Computed values

Task: estimate the HSE06 result for an interstitial magnesium atom in rutile (titania) (Δμi = 0 for all elements, relative to the elemental phases) (remark: a lower state may be missing; not checked against measurements).
Answer: formation energy with the Fermi level at midgap -3.83 eV, ground-state defect charge for EF − EV = Eg/2 2 e, defect formation energy of the +2 charge state for EF at the valence band edge -7.24 eV and defect formation energy of the +1 charge state for EF at the valence band edge -3.96 eV

Task: estimate the PBE0-D3(BJ)/SMD//B3LYP-D4 with 12 explicit outer waters result for the deprotonation of [La(HO2)(H2O)7]²⁺ in water to give [La(HO2)(OH)(H2O)6]⁺ and H⁺ (ligand, in any protonation state: peroxide) (remark: the same calculation in ωB97M-V/SMD missed its lab check; the method's mean absolute error on like measurements is 2.2 log units).
Answer: −log₁₀ Ka (T = 25 °C) 6.8

Q: What does r²SCAN give for diffusion of silver-site palladium via silver vacancies in Ag (elemental silver) (path: the lowest for long-range travel)?
A: The activation barrier for hopping is 1.01 eV.

Q: What does RPBE//r2SCAN+rVV10 give for the reaction AlI2* + F* + SiI4(g) → AlI3* + SiFI3(g) at a top Al atom (originally bonded to 3 O and 3 F) on fluorinated α-Al2O3(0001) with 15.3 F/nm² (surface unit cell of 1.37 nm²) (remark: not checked against measurements)?
A: The reaction energy ΔE for taking up the ligand is 0.23 eV.